First-principles data

type-VIII clathrate Si
functional: HSE06
computed least direct gap: 2.03 eV
computed band gap with spin-orbit coupling: 1.91 eV
observed: Si (crystalline, Fd-3m): band gap = 1.1 eV; Si (phase not stated): smallest direct gap = 3.4 eV (4.2 K, at Γ point)

PdPt3Se8 (space group R-3m)
functional: r2SCAN+rVV10
interband ε2 (3 eV): 17
interband ε2 (5 eV): 3.7